| formula | space group | system | theory | phonon thermal conductivity [W/mK] | lattice contribution to thermal conductivity in the isotopically pure limit [W/mK] | lattice thermal conductivity at a crystallite size of 100 nm [W/mK] | thermal diffusivity α (lattice only) [mm²/s] | C$_V$ per unit volume [MJ/(m³ K)] | C$_v$-weighted anharmonic phonon linewidth as % of frequency |
|---|---|---|---|---|---|---|---|---|---|
| monoclinic GdCsP$_4$O$_{12}$ | P2$_1$/c | 600 K | r²SCAN | 0.88 | 0.89 | 0.85 | 0.35 | 2.55 | 4.0 |
| monoclinic PdSeO$_3$ | C2/m | 600 K | r2SCAN+rVV10 | 2.1 | 2.1 | 1.8 | 0.79 | 2.62 | 5.1 |